Simulation summary

With AM05, we obtain for ordered Al₀.₅Ga₀.₅Te in P4/mmm (remark: doubtful) an excess enthalpy over a mechanical mixture of Fm-3m GaTe and Fm-3m AlTe of -7.841 meV atom⁻¹.
With HISS, we obtain for ordered Al₀.₇₅Ga₀.₂₅Te in Pm-3m (remark: doubtful) an excess enthalpy over a mechanical mixture of Fm-3m GaTe and Fm-3m AlTe of -14.92 meV atom⁻¹.